DFT results

PBEsol gives a rubidium substitutional on potassium in KHClI (Pm) (1 in every 8 substituted) a calculated widest gap near the Fermi level of 4.052 eV and a calculated gap between filled and empty levels of 4.052 eV.
rVV10 gives a two-dimensional (2D) nanosheet of InSbS (C2/m) (1 layer) an electron affinity of 3.88 eV.
r2SCAN predicts that the neutral Sr vacancy (V_{Sr}) in Sr2CdO3 (Immm) (30-atom cell) has a net spin moment of the cell of 2 μB and a largest spin moment on one atom of 0.274 μB.
mBEEF predicts that a Hg-on-In substitution (Hg_{In}) (next to 3 In and 6 La) in La3Co2In4 (P3) (1 in 12) (remark: doubtful: the result may owe much to the strain of another method's geometry) has a density of states within about 0.4 eV of the Fermi level of 0.761 states/eV per atom.
SOGGA predicts that Hg2B23P10As10Sb5 (C2) (far pair) (remark: doubtful: it includes the strain energy of another functional's geometry) has an interaction energy of the pair (negative for attraction) of -0.582 eV.
optB86b-vdW predicts that the (010) surface of SnGe2SeTe2 (Cm) (6.3 Å film) has an electron affinity of 4.42 eV.
rMS-RPBEl gives the neutral Al self-interstitial (Al_{i}) in Zr2AgAl (P4/mmm) (32-atom cell, from the pure elements) (remark: doubtful: it includes the strain energy of another functional's geometry) a defect formation energy of 1.81 eV.
HSEsol predicts that the (001) surface of Pd5S2 (C2/c) (13.4 Å film) has a calculated band gap of 0.00 eV.
N12 predicts that the (110) surface of Mg4Pt5Cu (P4/mmm) (8.3 Å film) (remark: doubtful: it includes the strain energy of another functional's geometry) has a surface energy of 1.64 J/m2.
r2SCAN predicts that the (110) surface of La2ZnIn (P4/mmm) (5.3 Å film) (remark: doubtful: the cells may differ in a second way, such as a distortion that only some of them made, so their differences needn't come from the stated change) has a surface energy of 0.85 J/m2.
HSE06 predicts that the (110) surface of Sr2CaBN3 (P4/mmm) (7.8 Å film) has a mean distance to the nearest neighbour of 1.933 Å, a distance between the film's outermost nuclei of 5.409 Å and a shortest distance between two atoms of 1.346 Å.
HSE06 predicts that the (10-10) surface of Sc4Ag2InAl (R-3m) (4.2 Å film) (remark: doubtful: it includes the strain energy of another functional's geometry) has a surface energy of 1.41 J/m2.
HISS predicts that Fe3S (I-4) has a density of states within about 0.4 eV of the Fermi level of 0.174 states/eV per atom, a spin polarisation near the Fermi level of -76.16 % and a largest spin moment on one atom of 3.012 μB.
PBEsol predicts that the (110) surface of ScPt2In (P4/mmm) (17.0 Å film) has a work function of 4.30 eV.
HSE06 gives a two-dimensional (2D) nanosheet of NiC4N2H8O4 (C2/m) (1 layer) a net moment of 0.11 μB/atom.
r²SCAN+D3(BJ) predicts that a two-dimensional (2D) nanosheet of NbNiTe5 (Cmcm) (2 layers) has a calculated band gap of 0.00 eV.
PBEsol predicts that the (100) surface of InPS2Se2 (C2) (11.8 Å film) has an ionization energy of 5.94 eV.
HSE06 gives AGS (P3m1) a calculated band gap of 1.84 eV. Experimentally, AgGaS2 (phase not stated) has a band gap of 2.7 eV (direct).
N12 gives a neutral Cu vacancy (site 1 of 3) in La4Cu3Bi8 (P-4m2) (30-atom cell) a density of states within about 0.4 eV of the Fermi level of 0.509 states/eV per atom.
PBEsol predicts that RuAgO3 (Pmmm) has a density of states within about 0.4 eV of the Fermi level of 0.593 states/eV per atom.
HISS gives HfPdSi (Pnma) a calculated gap between filled and empty levels of 0.000 eV.
rVV10 predicts that neutral antisite Ga on the Te sublattice (Ga_{Te}) (site 1 of 4) in InGa3Te2Se2 (P3m1) (48-atom cell, from the pure elements) has a defect formation energy of 1.88 eV.
PBEsol gives an As-on-Co substitution (As_{Co}) in Heusler MnCo2Sn (1 in 16) a density of states within about 0.4 eV of the Fermi level of 0.480 states/eV per atom, a spin polarisation near the Fermi level of 28.34 %, a net spin moment of the cell of 40.14 μB and a largest spin moment on one atom of 3.203 μB.
r²SCAN+rVV10 gives the (0001) surface of CoPt2Al4 (R-3m) (13.5 Å film) a calculated band gap of 0.00 eV.
sX-LDA predicts that a two-dimensional (2D) nanosheet of Bi4Sb2SeTe8 (Cm) (2 layers) has a calculated band gap of 0.74 eV.
r2SCAN predicts that a neutral Hg vacancy (site 4 of 4) in Mg2CdHg4Te7 (R3m) (42-atom cell, from the pure elements) has a defect formation energy of 2.03 eV.
LDA (VWN) predicts that a B-on-C substitution (B_{C}) (site 2 of 4) in Ta5Nb2C7 (R-3m) (14.3% B) has a density of states within about 0.4 eV of the Fermi level of 0.334 states/eV per atom.
r2SCAN gives YPtAu2 (I4/mmm) a calculated band gap of 0.00 eV.
rVV10 gives CaPb2Br6 (C2/m) a hole mass (harmonic mean over directions) of 1.786 m_e, a shear modulus (Hill average) of 8.28 GPa, a Young's modulus (Hill average) of 21.95 GPa and a Poisson's ratio (Hill average) of 0.325.
r2SCAN gives a two-dimensional (2D) nanosheet of SnHfSe3 (P21/m) (1 layer) (remark: doubtful: it includes the strain energy of another functional's geometry) an energy of formation of -1.03 eV/atom.
SG4 predicts that ZnCdAc4O8 (Cmmm) has a volume of 15.5 Å³/atom.
PET-OMat-S (machine-learned potential) predicts that Bi substituting for Te in CsLaTe2 (R-3m) (1 in 14) has a substitution energy of 2.62 eV.